DFT results

Within r2SCAN+rVV10, a polar o-phase (Pca21) Hf$_{0.5}$Zr$_{0.5}$O$_{2}$ (011) film with 8 layers of metal ions and vacuum on both sides (polar axis c, Hf and Zr in alternate planes, at -1.5% biaxial strain, with 1 × (OH⁻ added on the positive face and H⁺ added on the negative face) per 36 Å² cell) (remark: not checked against measurements) is found to have an in-plane stress along the 5.17 Å cell edge in the bulk crystal at the same strain (tensile positive) of -6.62 GPa, a transverse in-plane stress in an equally strained bulk crystal (⊥ to the cell's 5.17 Å side, tension taken as positive) of -5.50 GPa, a magnitude of σ$_{xy}$ in the identically strained bulk (x along the 5.17 Å cell edge, y in-plane) of 0.04 GPa, a surface stress component parallel to the 5.17 Å lattice vector (positive = tensile) of 0.00 N/m, a tension-positive surface stress at right angles to the cell's 5.17 Å side of 4.03 N/m and an absolute shear surface stress along the 5.17 Å lattice vector of 0.04 N/m.